tetragonal Br5CoCs3 (No. 140) was studied in r2SCAN+U+rVV10, where its average electron effective mass equals 17.00 m_0.

Within r2SCAN, Sc7PS5 (Cmcm) is found to have a Sc 3d orbital occupancy per atom of 2.0, a mean energy of the filled scandium 3d states measured from the Fermi level of -2.94 eV, a P 3p orbital occupancy per atom of 4.1, a mean energy of the filled phosphorus 3p states measured from the Fermi level of -3.65 eV, a S 3p orbital occupancy per atom of 4.7 and a mean energy of the filled sulfur 3p states measured from the Fermi level of -5.50 eV.